Calculated properties

Task: estimate the r2SCAN result for W₃CrO₁₂ in P1, No. 1.
Answer: elastic constant (C45) 0.7 GPa, elastic constant (C46) 0.9 GPa and elastic constant (C56) -3.5 GPa

Task: estimate the r2SCAN result for Al₆Mn₆Hf in Imm2, No. 44.
Answer: elastic constant (C44) 84.5 GPa, elastic constant (C55) 75.4 GPa and elastic constant (C66) 73.0 GPa

Task: estimate the r²SCAN+rVV10 result for C₂H₆N₄S in P-1, No. 2.
Answer: elastic constant (C24) -1.3 GPa, elastic constant (C25) -1.4 GPa, elastic constant (C26) -4.1 GPa, elastic constant (C34) -2.8 GPa, elastic constant (C35) -2.2 GPa and elastic constant (C36) -0.7 GPa

Q: What does r2SCAN give for SrCuIrO6 in C2?
A: The elastic constant (C44) is 27.7 GPa, the elastic constant (C55) is 38.0 GPa, the elastic constant (C66) is 34.0 GPa, the elastic constant (C15) is 13.0 GPa, the elastic constant (C25) is -20.7 GPa and the elastic constant (C35) is 2.2 GPa.

Q: What does r2SCAN give for Mg3Cu2Al in Fd-3m?
A: The elastic constant (C11) is 155 GPa, the elastic constant (C12) is 32.1 GPa and the elastic constant (C44) is 43.3 GPa.

Task: estimate the r²SCAN+U result for V₂HfSr₃O₉ in C2, No. 5.
Answer: elastic constant (C46) 7.7 GPa

Task: estimate the r2SCAN result for Fe3PtAs8 in P2/m.
Answer: elastic constant (C46) -6.8 GPa

Task: estimate the r2SCAN result for Mo₆ZrRb₈O₂₄ in C2/m, No. 12.
Answer: elastic constant (C44) 5.6 GPa, elastic constant (C55) 18.1 GPa, elastic constant (C66) 9.6 GPa, elastic constant (C15) 8.1 GPa, elastic constant (C25) 0.0 GPa and elastic constant (C35) -3.1 GPa

Q: What does r2SCAN give for Ga₂Ni₄ScLa in P-6m2, No. 187?
A: The elastic constant (C11) is 192 GPa, the elastic constant (C12) is 94.4 GPa, the elastic constant (C13) is 61.4 GPa, the elastic constant (C33) is 133 GPa and the elastic constant (C44) is 22.5 GPa.

Q: What does r2SCAN give for K₂CuC₂O₆ in Fdd2, No. 43?
A: The elastic constant (C11) is 62.6 GPa, the elastic constant (C12) is 46.0 GPa, the elastic constant (C13) is 16.6 GPa, the elastic constant (C22) is 133 GPa, the elastic constant (C23) is 37.6 GPa and the elastic constant (C33) is 36.4 GPa.

Task: estimate the r2SCAN result for CrWZr in Imma, No. 74.
Answer: elastic constant (C44) 72.6 GPa, elastic constant (C55) 62.0 GPa and elastic constant (C66) 58.9 GPa

Q: What does r2SCAN give for Pb₄IF₇ in Cmcm, No. 63?
A: The elastic constant (C11) is 64.5 GPa, the elastic constant (C12) is 29.2 GPa, the elastic constant (C13) is 40.3 GPa, the elastic constant (C22) is 51.3 GPa, the elastic constant (C23) is 32.5 GPa and the elastic constant (C33) is 75.6 GPa.

Q: What does r2SCAN give for ErCoSi in Pnma?
A: The elastic constant (C44) is 91.5 GPa, the elastic constant (C55) is 66.3 GPa and the elastic constant (C66) is 86.3 GPa.

Q: What does r2SCAN give for CaAgF6 in P-1?
A: The elastic constant (C11) is 81.6 GPa, the elastic constant (C12) is 26.8 GPa, the elastic constant (C13) is 22.0 GPa, the elastic constant (C22) is 72.7 GPa, the elastic constant (C23) is 48.3 GPa and the elastic constant (C33) is 69.7 GPa.

Q: What does r2SCAN give for Co₂Mg₃Sc₄ in P2/m, No. 10?
A: The elastic constant (C11) is 76.0 GPa, the elastic constant (C12) is 38.2 GPa, the elastic constant (C13) is 44.3 GPa, the elastic constant (C22) is 92.8 GPa, the elastic constant (C23) is 40.0 GPa and the elastic constant (C33) is 78.7 GPa.

Task: estimate the r2SCAN result for Zn₉Ag₂Y₃ in Immm, No. 71.
Answer: elastic constant (C11) 162 GPa, elastic constant (C12) 66.6 GPa, elastic constant (C13) 35.5 GPa, elastic constant (C22) 125 GPa, elastic constant (C23) 67.5 GPa and elastic constant (C33) 154 GPa

Q: What does r2SCAN give for V₄Ag₃O₁₂ in P1, No. 1?
A: The elastic constant (C45) is -1.0 GPa, the elastic constant (C46) is 1.5 GPa and the elastic constant (C56) is -4.3 GPa.

Task: estimate the r²SCAN+rVV10 result for Rb2NpSe3 in C2/m.
Answer: elastic constant (C46) 8.4 GPa

Task: estimate the r2SCAN result for Al₃Ni₂Ca₂ in C2/m, No. 12.
Answer: elastic constant (C11) 102 GPa, elastic constant (C12) 37.2 GPa, elastic constant (C13) 28.2 GPa, elastic constant (C22) 147 GPa, elastic constant (C23) 62.4 GPa and elastic constant (C33) 156 GPa

Q: What does r²SCAN+rVV10 give for P4O7S in P-1?
A: The elastic constant (C24) is 5.1 GPa, the elastic constant (C25) is 0.2 GPa, the elastic constant (C26) is 2.2 GPa, the elastic constant (C34) is 2.3 GPa, the elastic constant (C35) is -1.2 GPa and the elastic constant (C36) is 1.0 GPa.

Task: estimate the r²SCAN+rVV10 result for GaTeCl in Pnnm.
Answer: elastic constant (C44) 9.3 GPa, elastic constant (C55) 27.1 GPa and elastic constant (C66) 11.3 GPa

Task: estimate the r2SCAN result for Fe₂Zr₂GeSiC in Cm, No. 8.
Answer: elastic constant (C44) 144 GPa, elastic constant (C55) 88.1 GPa, elastic constant (C66) 99.9 GPa, elastic constant (C15) 15.3 GPa, elastic constant (C25) 0.9 GPa and elastic constant (C35) -13.2 GPa

Q: What does r2SCAN give for ZrCo6Si6 in P6/mmm?
A: The elastic constant (C11) is 390 GPa, the elastic constant (C12) is 105 GPa, the elastic constant (C13) is 118 GPa, the elastic constant (C33) is 533 GPa and the elastic constant (C44) is 131 GPa.

Task: estimate the r2SCAN result for ZnFe₄Ti₃ in P4/mmm, No. 123.
Answer: elastic constant (C11) 185 GPa, elastic constant (C12) 105 GPa, elastic constant (C13) 78.2 GPa, elastic constant (C33) 187 GPa, elastic constant (C44) 54.9 GPa and elastic constant (C66) 77.0 GPa